{"compound": "dissociation of CuCl(N₂)⁺ into CuCl and N₂⁺ in the gas phase", "method": "ωB97M-V//ωB97X-D3(BJ)", "remark": "not checked against measurements", "dissociation energy at 0 K [eV]": 7.07}
{"compound": "Sn(OH)₂⁻(g) → Sn(OH)⁻(g) + OH(g)", "method": "ωB97M-V//ωB97X-D3(BJ)", "remark": "not checked against measurements", "dissociation energy at 0 K [eV]": 3.80}
{"compound": "gas-phase dissociation SnH3(vinyl)⁻ → SnH2(vinyl) + H⁻", "method": "ωB97M-V//ωB97X-D3(BJ)", "remark": "not checked against measurements; the ion is at best metastable", "dissociation energy at 0 K [eV]": 1.92}
{"compound": "gas-phase dissociation SiF2(SMe)⁺ → SiF2 + SMe⁺", "method": "ωB97M-V//ωB97X-D3(BJ)", "remark": "not checked against measurements", "dissociation energy at 0 K [eV]": 3.22}
{"compound": "gas-phase dissociation MoOCl(OiPr)⁺ → MoO(OiPr) + Cl⁺", "method": "ωB97M-V//ωB97X-D3(BJ)", "remark": "not checked against measurements", "dissociation energy at 0 K [eV]": 9.27}
{"compound": "gas-phase dissociation SnCl2(NCMe)⁻ (in loosely held pieces) → SnCl2⁻ + MeCN", "system": "NCMe: acetonitrile", "method": "ωB97M-V//ωB97X-D3(BJ)", "remark": "not checked against measurements", "dissociation energy at 0 K [eV]": 0.52}
{"compound": "dissociation of rearranged SeO₂Cl⁺ into SeO₂⁺ and Cl in the gas phase", "method": "ωB97M-V//ωB97X-D3(BJ)", "remark": "not checked against measurements", "dissociation energy at 0 K [eV]": 2.60}
{"compound": "the gas-phase dissociation SiH3(SiMe3)⁺ → SiH3 + SiMe3⁺", "method": "ωB97M-V//ωB97X-D3(BJ)", "remark": "not checked against measurements", "dissociation energy at 0 K [eV]": 0.88}